Simulation summary

r2SCAN+rVV10 with independent particles and HSE06's gap predicts that tetragonal ordered Cd0.5Zn0.5Te (I-42d) has a spread of the onset of absorption between polarisations of 0.02 eV, an electronic permittivity by independent particles of 7.36 and an absorption coefficient at 589 nm of 2.73 per μm.
r2SCAN+U with independent particles and r2SCAN+U's gap predicts that hexagonal Mg2V3O8 (P63mc) has a spread of the onset of absorption between polarisations of 0.64 eV, an electronic permittivity by independent particles of 6.40, an absorption coefficient at 589 nm of 3.43 per μm and a limiting solar efficiency of a film 30 nm thick of 7.54 %.